Simulation summary

When AgBr2Cl in Cm, #8 is calculated with r2SCAN+rVV10, the electron effective mass m_e* at 16° to [101] is 0.14 m₀, the b-axis electron effective mass is 1.6 m₀ and the electron effective mass m_e* at 18° to [10−1] is 5.1 m₀.
We ran r2SCAN+rVV10 on BiIn3Se6 in P21/m, #11 and found that its average Bi Bader charge is 1.16 e, its average In Bader charge is 1.19 e and its average Se Bader charge is -0.79 e.
When NiRu3As8 in P2/m, #10 is calculated with DFT-r2SCAN, the interband contribution to ε_2 at 0.5 eV is 16, the interband contribution to ε_2 at 0.75 eV is 12, the interband contribution to ε_2 at 1 eV is 6.7, the interband contribution to ε_2 at 1.25 eV is 7.7, the interband contribution to ε_2 at 1.5 eV is 11 and the interband contribution to ε_2 at 2 eV is 13.
When Sr6RhAu3 in P21/c is calculated with DFT-r2SCAN, the product of resistivity and electron mean free path along the least favourable axis is 77.5 ×10⁻¹⁶ Ω m².